r2SCAN meta-GGA predicts that Sn3PbO8 (space group Pm, #6) ((001) in-plane biaxial strain of -1%) has a median energy of the optical transitions of 8.001 eV, an energy relative to the unstrained cell of 1.573 meV/atom and a mean in-plane stress, positive in tension of -1.955 GPa.
HSE06+BSE predicts that Tl2ZnF4 (space group I4/mmm, #139) ((001) in-plane biaxial strain of -2%) has a median energy of the optical transitions of 6.485 eV.
r2SCAN meta-GGA gives Li3BiO4 (space group I-43m, #217) (fixed Li3NbO4 cell) a median energy of the optical transitions of 7.970 eV.
r2SCAN meta-GGA predicts that Mg2Sn2STe3 (space group P4mm, #99) has a median energy of the optical transitions of 1.876 eV.
r2SCAN meta-GGA predicts that Sn4PbCdSe6 (space group C2/m, #12) has a median energy of the optical transitions of 2.257 eV.
r2SCAN meta-GGA gives BaZn2As2 (space group P-3m1, #164) ((0001) biaxial strain, ε_∥ = +2%, ε_⊥ = 0) a median energy of the optical transitions of 3.430 eV, an energy relative to the unstrained cell of 7.799 meV/atom and a mean in-plane stress, positive in tension of 2.467 GPa.
r2SCAN-L gives Li2YLuS4 (space group I-4m2) a median energy of the optical transitions of 6.180 eV.
HSE06 hybrid DFT predicts that M'-LuTaO4 (space group P2/c) (-0.75% biaxial strain in the (010) plane) (remark: doubtful: the result may have an error that comes from the set-up or the analysis) has a median energy of the optical transitions of 10.70 eV.
r2SCAN+D3(BJ) predicts that SiNH6F (space group R3m, #160) (under 2 GPa) has a median energy of the optical transitions of 10.81 eV.
MS2 gives InB4N5 (space group Imm2, #44) a median energy of the optical transitions of 10.36 eV.
TASK predicts that AgAlTiSe4 (space group I-4, #82) has a median energy of the optical transitions of 4.533 eV.
r2SCAN0 predicts that BaAg2SiS3Se (space group P1, #1) has a median energy of the optical transitions of 7.764 eV.
r2SCAN meta-GGA gives RbNiO6I (space group P312, #149) (remark: doubtful: two programs disagree under PBEsol) a median energy of the optical transitions of 4.146 eV.
r2SCAN meta-GGA predicts that Ba2Lu2O5 (space group C2/m, #12) has a median energy of the optical transitions of 8.936 eV.
GGA-PBEsol predicts that La4GeZrO10 (space group Amm2, #38) has a median energy of the optical transitions of 8.173 eV.
mTASK predicts that InAl3As3P (space group Amm2, #38) has a median energy of the optical transitions of 5.944 eV.
GGA-PBEsol gives BiNbO4 (space group Cmcm, #63) (fixed BiVO4 cell) a median energy of the optical transitions of 6.812 eV.
GGA-PBEsol gives Ba2La2O5 (space group P21/c, #14) a median energy of the optical transitions of 7.849 eV.
N12-SX gives CuBiO2 (space group P63/mmc) (remark: doubtful: the result may have an error that comes from the set-up or the analysis) a median energy of the optical transitions of 6.954 eV.
r2SCAN meta-GGA gives Y2ScGaN4 (space group I-4m2, #119) a median energy of the optical transitions of 5.163 eV.
MS1 predicts that KBaAgHfS4 (space group P-42c, #112) has a median energy of the optical transitions of 6.028 eV.
GGA-PBEsol gives MgTe (space group P42/mnm, #136) (+1% axial strain in the [100] direction) a median energy of the optical transitions of 4.904 eV, an energy relative to the unstrained cell of 0.101 meV/atom and a uniaxial stress, positive in tension of 0.122 GPa.
TASK gives Cd2Hg2Se3Te (space group P3m1) a median energy of the optical transitions of 4.250 eV.
HLE17 predicts that GeTiO3 (space group P4mm, #99) (fixed GeZrO3 cell) has a median energy of the optical transitions of 6.142 eV.